## Au1 Cu5 Sn4 [P1], neutral vacancy on the Sn sublattice (site 2 of 4), 30-atom supercell
r²SCAN results
density of states within about 0.4 eV of the Fermi level: 0.334 states/eV per atom

## Al2 Mo1 Ti3 [P-3m1], neutral Ti-on-Mo antisite defect, 54-atom supercell
DFT-LDA results
density of states within about 0.4 eV of the Fermi level: 0.671 states/eV per atom

## Fe1 In1 Pd6 [P4/mmm]
OFR2 results
density of states within about 0.4 eV of the Fermi level: 0.756 states/eV per atom
spin polarisation near the Fermi level: -14.71 %
largest spin moment on one atom: 3.305 μB

## Hf2 N3 V1 [P-3m1], neutral Hf-on-vanadium antisite defect, 24-atom supercell
MGGAC results
remark: doubtful
density of states within about 0.4 eV of the Fermi level: 0.388 states/eV per atom

## Pd1 S2 Se4 V2 [C2/m]
rVV10 results
density of states within about 0.4 eV of the Fermi level: 0.322 states/eV per atom

## Cu1 Ga2 Te4 [P-42m], I substituting for Te, 1-in-16 replacement
HISS results
density of states within about 0.4 eV of the Fermi level: 0.362 states/eV per atom

## WMoPt2 [P4/mmm], Au substituting for Pt, 1 in 16
r2SCAN+D3(BJ) results
density of states within about 0.4 eV of the Fermi level: 0.721 states/eV per atom

## Ir1 Pt3 Sb8 [R-3]
GGA-PBEsol results
density of states within about 0.4 eV of the Fermi level: 0.386 states/eV per atom

## Co2 Mn1 Ni4 Pt1 [Fmm2]
GGA-PBEsol results
density of states within about 0.4 eV of the Fermi level: 1.115 states/eV per atom
spin polarisation near the Fermi level: -47.23 %
largest spin moment on one atom: 3.228 μB
energy of mixing from MnCo2Ni5 and MnCo2Pt5 in the Fmm2 structure: -10.77 meV/atom

## Nb2MoN3 [P-6m2], neutral Mo-on-Nb antisite (site 2 of 3), 48-atom cell
r2SCAN+SOC results
density of states within about 0.4 eV of the Fermi level: 0.438 states/eV per atom

## As1 Mg1 Ru1 [P4/nmm], neutral vacancy on the Ru sublattice, 24-atom supercell
HSE results
density of states within about 0.4 eV of the Fermi level: 0.367 states/eV per atom

## Al1 Cu2 Ti1 [Fm-3m], Na substituting for Cu, 1-in-16 replacement
r2SCAN+D3(BJ)-ATM+SOC results
density of states within about 0.4 eV of the Fermi level: 0.422 states/eV per atom

## C3 Hf1 N3 Ti5 [P4mm], neutral vacancy on the N sublattice (site 2 of 3), 48-atom supercell
optB88-vdW results
density of states within about 0.4 eV of the Fermi level: 0.322 states/eV per atom

## YbCoIn5 [P4/mmm]
TM results
remark: doubtful
density of states within about 0.4 eV of the Fermi level: 0.485 states/eV per atom

## HfMoN2 [P312], W substituting for Mo (site 1 of 3), 1 in 9
DFT-LDA results
density of states within about 0.4 eV of the Fermi level: 0.327 states/eV per atom

## Mo6 Ta5 Zr1 [C2/m], neutral Zr-on-Mo antisite defect (14-fold site), 24-atom supercell
HSE results
density of states within about 0.4 eV of the Fermi level: 0.765 states/eV per atom